Within PBEsol, Si: silicon with 1 As added and 3 Si removed, in charge state −1, structure d32fdf is found to have an E − E_initial of 0.05 eV.